| Compound | Symmetry | System | Theory | Remark | Result | measured |
|---|---|---|---|---|---|---|
| Mg₂Sc₂Zr₆C₃N₇ | No. 65 | - | LDA | - | shear modulus 178 GPa; Young's modulus 428 GPa | - |
| Na₁₆W₇TeO₃₂ | No. 215 | - | HSE06 | - | calculated band gap with spin-orbit coupling 5.30 eV | - |
| La2Ni3CuSb4 | P-4m2 | neutral Ni vacancy | r2SCAN | - | change of the net moment by a vacancy 0.00 μB | - |
| PdGaSn | No. 216 | - | r2SCAN | - | volume 19.9 Å³/atom | - |
| CaZnZrF₈ | No. 82 | - | HSE06 | - | calculated least direct gap 8.37 eV; density 3.79 g/cm³; energy above competing phases 51 meV/atom | - |
| Cs2Rb2BaSrTh2O8 | C2/m | - | r2SCAN | - | volume 20.8 Å³/atom | - |
| Ca₁₃Bi₃Se₄I₉ | No. 146 | (134̄1) surface plane | r2SCAN | - | surface energy 0.33 J/m2 | - |
| Li8Ba3Ca3Si4N12 | C2 | - | r²SCAN+rVV10 | - | magnetic moment 0.00 μB/atom | - |
| Y₆O₆(CN₂)₂Te | No. 164 | - | r2SCAN | - | formation energy -2.59 eV/atom | - |
| K₅Ti₃ON₅ | No. 46 | - | r2SCAN | - | bulk modulus 45 GPa | - |
| AlSi₇C₇N | No. 31 | (010) surface plane | band alignment (HSE06, as a correction to r²SCAN+rVV10) | from the mean of two faces 0.3 eV apart; about 0.3 eV less on a face of like energy | margin for making oxygen at pH 7 by HSE06 0.77 eV; limiting margin for splitting neutral water by HSE06 at the most stable face 0.77 eV | - |
| AgIn₃Te₂Se₃ | No. 1 | Vac_Ag×, at the Ag-rich extreme | r²SCAN+rVV10 | - | formation energy 1.07 eV | - |
| YHfN₂ | No. 166 | (101̄4) surface plane | r2SCAN | on (10−14), with the saddle 0.19 eV below the gas | barrier to splitting gaseous NH3 in r2SCAN 0.00 eV | - |
| RuIrCu₂ | No. 164 | - | r2SCAN | - | formation energy 0.10 eV/atom | - |
| ThZr₂N₄ | No. 62 | - | HSE06 | - | volume 13.3 Å³/atom | - |
| MgNiO₂ | No. 123 | start: r²SCAN | spin-polarised G0W0 from r²SCAN | - | margin from the conduction edge up to the lowest empty d level by G0W0 from r2SCAN 0.00 eV | - |
| KCu₃Ge₄Si₃S₁₂ | No. 218 | - | HSE06 | - | calculated least direct gap 3.11 eV; calculated band gap with spin-orbit coupling 3.09 eV | - |
| CsBa₆Ru₅O₁₈ | No. 164 | - | r²SCAN+rVV10 | - | density 6.20 g/cm³; cohesive energy 5.40 eV/atom; states at Fermi level 0.063 per eV per atom | - |
| AgSbO₃ (silver metaantimonate) | No. 201 | - | HSE06 | - | calculated band gap 1.92 eV | AgSbO3 (phase not stated): band gap 2.58 eV |
| RbGaTe₂ | No. 140 | - | r²SCAN+rVV10 | - | calculated band gap 1.10 eV | - |
| SrZr₂ON₂ | No. 164 | - | r2SCAN | - | shear modulus 106 GPa; Young's modulus 263 GPa | - |
| InAs3O9 | R-3m | - | r²SCAN+rVV10 | - | calculated band gap 2.94 eV | - |
| Sc₂Ti₆N₇ | No. 225 | - | PBEsol | - | magnetic moment 0.00 μB/atom | - |
| CoNi₃As₄ | No. 51 | - | r2SCAN | - | largest atomic moment 0.37 μB; magnetisation 0.00 T; size of the spin polarisation at Fermi level 0.00 %; lead of parallel spins over the best other order -6 meV per magnetic atom | - |
| LuOs₂B₂ | No. 70 | - | r2SCAN | - | volume 14.2 Å³/atom | - |
| TlYZnS₃ | No. 63 | (010) surface plane | r²SCAN+rVV10 | - | semilocal ionisation energy 4.80 eV; semilocal electron affinity 2.12 eV | - |
| V₅ReSi₂ | No. 117 | - | r2SCAN | - | calculated band gap 0.00 eV | - |
| Al₄GeO₈ | No. 12 | - | r2SCAN | - | bulk modulus 193 GPa | - |
| MgHg₂CdSe₄ | No. 121 | - | r2SCAN | - | electronic permittivity by r2SCAN 7.71 | - |
| WMoCo₂B₂ | No. 31 | (120) surface plane | r2SCAN | on (120), next to B, Co, Mo and W | energy of N2's fragments side by side in r2SCAN -2.49 eV | - |
| Na₄Li₂PtAs₄ | No. 128 | face: (0 0 1) | r²SCAN+rVV10, with faces that a learned potential relaxed and DFT didn't | - | formation energy of a 5 nm particle, from slabs that a learned potential relaxed and DFT didn't -0.432 eV per atom | - |
| MoGe₂ (molybdenum digermanide) | No. 62 | elements: metals | r2SCAN | - | energy of the cheapest swap of two unlike atoms 4.05 eV | - |